Simulation summary

At the DFT-r2SCAN level, SrNiGe (Pnma) shows a ħω_p,a of 1.6 eV, a plasma frequency along the b axis of 3.0 eV and a plasma energy along the c axis of 2.6 eV. According to HSE06 with spin–orbit coupling, p-type conduction in Na4SnO3 (Cc, monoclinic) has a max. power factor/τ (T = 300 K) of 7.8 ×10¹⁰ W/(m K² s), a max. power factor/τ (T = 600 K) of 16 ×10¹⁰ W/(m K² s) and a max. power factor/τ (T = 900 K) of 18 ×10¹⁰ W/(m K² s).